## free-standing Hf<sub>0.5</sub>Zr<sub>0.5</sub>O<sub>2</sub> slab (parent phase: non-polar orthorhombic Pbcn, orientation: (110), cation layers: 3), indices based on a 5.0 × 5.7 × 5.2 Å unit cell, layered Hf/Zr ordering, bare surfaces
r²SCAN+rVV10 results
remark: not checked against measurements
average cation Bader charge in cation layer 1 from the surface (averaged over both surfaces): 2.63 e
average cation Bader charge in cation layer 2 from the surface (averaged over both surfaces): 2.68 e

## substrate-free HfO<sub>2</sub> film 8 cation layers thick, cut parallel to the (-101) plane of the monoclinic P21/c crystal, ε<sub>∥</sub> = +1.5% (biaxial), no surface passivation
r²SCAN+rVV10 results
remark: not checked against measurements
average cation Bader charge in cation layer 1 from the surface (averaged over both surfaces): 2.57 e
average cation Bader charge in cation layer 2 from the surface (averaged over both surfaces): 2.64 e
average cation Bader charge in cation layer 3 from the surface (averaged over both surfaces): 2.66 e
average cation Bader charge in cation layer 4 from the surface (averaged over both surfaces): 2.66 e